Within r2SCAN+rVV10, Bi$_{2}$Ba$_{4}$O [I4mm] is found to have a G-modulus of 20.1 GPa, an elastic modulus of 50.4 GPa, a Poisson's ratio of 0.25, a density ρ of 6.29 g/cc, a bulk modulus (K) of 33.9 GPa and a universal anisotropic index of 0.18.
Cu$_{2}$CaSi [R-3m] was studied in r2SCAN meta-GGA, where its G-modulus equals 37.7 GPa, its elastic modulus equals 96.9 GPa, its Poisson's ratio equals 0.28, its density ρ equals 4.54 g/cc, its bulk modulus (K) equals 69.7 GPa and its universal anisotropic index equals 3.6.
Within r2SCAN meta-GGA, Sc2Co2Ga3 [C2/m] is found to have a G-modulus of 55.9 GPa, an elastic modulus of 144 GPa, a Poisson's ratio of 0.29, a density ρ of 6.44 g/cc, a bulk modulus (K) of 111 GPa and a universal anisotropic index of 0.78.
Ga$_{3}$PtMg$_{2}$ [P6$_{3}$/mmc] was studied in r2SCAN meta-GGA, where its G-modulus equals 43.6 GPa, its elastic modulus equals 114 GPa, its Poisson's ratio equals 0.31, its density ρ equals 7.53 g/cc, its bulk modulus (K) equals 100 GPa and its universal anisotropic index equals 0.24.
Within r2SCAN meta-GGA, Mo$_{2}$TiGe$_{6}$ [C222] is found to have a G-modulus of 115 GPa, an elastic modulus of 277 GPa, a Poisson's ratio of 0.21, a density ρ of 8.17 g/cc, a bulk modulus (K) of 156 GPa and a universal anisotropic index of 0.07.
Sc$_{2}$Ti$_{2}$CBi$_{2}$ [I4/mmm] was studied in r2SCAN meta-GGA, where its G-modulus equals 45.0 GPa, its elastic modulus equals 113 GPa, its Poisson's ratio equals 0.25, its density ρ equals 7.35 g/cc, its bulk modulus (K) equals 75.7 GPa and its universal anisotropic index equals 0.80.
Ba2Zn2SnGe [P-6m2] was studied in r2SCAN meta-GGA, where its G-modulus equals 29.0 GPa, its elastic modulus equals 70.7 GPa, its Poisson's ratio equals 0.22, its density ρ equals 5.56 g/cc, its bulk modulus (K) equals 41.6 GPa and its universal anisotropic index equals 0.11.
Within r2SCAN meta-GGA, AlPtLa$_{2}$ [Amm2] is found to have a G-modulus of 10.6 GPa, an elastic modulus of 30.2 GPa, a Poisson's ratio of 0.42, a density ρ of 7.64 g/cc, a bulk modulus (K) of 62.1 GPa and a universal anisotropic index of 5.6.
Cu$_{5}$Pd [Cmmm] was studied in r2SCAN meta-GGA, where its G-modulus equals 55.5 GPa, its elastic modulus equals 150 GPa, its Poisson's ratio equals 0.35, its density ρ equals 9.72 g/cc, its bulk modulus (K) equals 167 GPa and its universal anisotropic index equals 1.6.
Within r2SCAN meta-GGA, La$_{2}$SrTeO$_{7}$ [P2$_{1}$/c] is found to have a G-modulus of 54.2 GPa, an elastic modulus of 138 GPa, a Poisson's ratio of 0.27, a density ρ of 6.34 g/cc, a bulk modulus (K) of 100 GPa and a universal anisotropic index of 0.25.
SnPd$_{8}$Mn$_{2}$ [C2/m] was studied in r2SCAN meta-GGA, where its G-modulus equals 52.7 GPa, its elastic modulus equals 143 GPa, its Poisson's ratio equals 0.35, its density ρ equals 10.7 g/cc, its bulk modulus (K) equals 160 GPa and its universal anisotropic index equals 0.97.
MgGaAlSe4 [I-4] was studied in r2SCAN+rVV10, where its G-modulus equals 21.3 GPa, its elastic modulus equals 54.2 GPa, its Poisson's ratio equals 0.27, its density ρ equals 4.12 g/cc, its bulk modulus (K) equals 39.9 GPa and its universal anisotropic index equals 1.3.